r2SCAN gives an O atom (bonded to 1 In, 2 Ga and 1 Zn; 2.49 Å from the defect) at an O vacancy holding one H (charge -1; as H on metal; the missing O was bonded to 3 Ga; nearest metals Ga at 1.9 Å, Ga at 2.4 Å, Ga at 2.5 Å, Ga at 2.7 Å and Zn at 3.4 Å) in amorphous InGaZnO4 (cooled at 3 K/ps) (remark: not checked against measurements; a learned potential made the glass; it may ionize in a larger cell; metals trap two of the electrons, and in HSE06 such forms are almost never as stable as charge +1; without the cell's charged background, about 0.2 eV higher per unit of positive charge; with the core hole its sign may differ) an O 1s binding energy shift in the initial-state approximation, relative to the O mean in the pristine film of 0.28 eV and an initial-state chemical shift of the O 1s XPS binding energy from the same atom's defect-free value of 0.36 eV.